DFT results

r²SCAN predicts that willemite (zinc silicate) has a bulk modulus divided by modulus of rigidity of 3.86, a longitudinal speed of sound of 6.60 km s⁻¹, a transverse speed of sound of 2.90 km s⁻¹, an average speed of sound of 3.27 km s⁻¹, a Debye temp. of 421 K and a minimum lattice thermal conductivity of 1.3 W/m-K. Experiment gives it a Debye temperature of 815 K (willemite, 298 K, calorimetric, effective value from room-temperature heat capacity). r²SCAN predicts that monoclinic La2ZnIn3 (space group Cm) has a mean atomic volume of 27 Å³/atom. r²SCAN+rVV10 predicts that hexagonal Rb3Nb2Br9 (space group P6_3/mmc) has an electron effective mass of 16.00 m_e. r²SCAN+rVV10 predicts that triclinic C28H26N4NiS4 (space group P-1) has a me* (20° from [111]) of 10 m_e and a me* (21° from [11−1]) of 24 m_e. r²SCAN gives monoclinic arsenic trioxide (space group C2) a r2SCAN band gap before spin-orbit correction of 3.72 eV. Measurements on As2O3 (phase not stated) find a band gap of 4.0 eV (approximate value). r²SCAN predicts that Pb2OsO5(OH) (space group Cm) has a net spin moment of 0.0 μB/atom. HSE06 predicts that Ag2NiI4 (space group Fmm2) has a calculated Eg^dir of 2.04 eV and a calculated Eg (with SOC) of 1.78 eV. r²SCAN+U+rVV10 predicts that monoclinic K2TlCrCl6 (space group P2_1/c) has an electron effective mass along the b axis of 15 m_e and a conduction-band effective mass 4° off the bc-plane normal of 41 m_e.